RPBE//r²SCAN+rVV10 predicts that the reaction O-H* + SiH2(NHtBu)2 → O-SiH2(NHtBu)* + tBuNH2 (first ligand exchange) on α-cristobalite SiO2(101) surface with a single-silanol density of 4.9 nm⁻² (1.63 nm² supercell) (remark: r2SCAN+rVV10 missed its lab check on barriers) has a ΔE‡ (from the adsorbed state) of 0.49 eV, an apparent barrier referenced to separated reactants of 0.51 eV, a reverse activation energy from the adsorbed products of 1.04 eV and a max(E_j − E_i) over all states i and later states j of the reaction path, including the desorbed state of 0.51 eV.

rev-vdW-DF2//r²SCAN+rVV10 predicts that the reaction BH2* → BH* + H* (decomposition of an adsorbed fragment; the group's H moves to a surface Si atom that is three or more bonds from its site, and its B atom bonds to a surface Si atom that is two bonds from its site) at neighbouring atoms of two dimers in one row (Si-BH2 and Si-H) on clean Si(001)-(2×1) apart from the reaction site (2.36 nm² supercell) (remark: r2SCAN+rVV10 missed its lab check on barriers; a state with two lone dangling bonds may have a lower, spin-polarized form; the reference surface isn't in its lowest form; the surface rearranged as it relaxed) has a ΔE‡ of 1.35 eV and a backward reaction barrier of 1.96 eV.